Simulation summary

InGa5P4As2 (space group P1, No. 1) / PET-OMat-S (machine-learned potential) / arithmetic mean of the Voigt and Reuss shear moduli 41.17 GPa / Young's modulus (Voigt–Reuss–Hill average) 102.2 GPa / isotropic Poisson ratio (VRH) 0.242 / Vickers hardness (empirical model) 6.216 GPa / longitudinal wave velocity of the polycrystalline aggregate 5.184 km s⁻¹ / speed of sound (shear waves, polycrystal) 3.025 km s⁻¹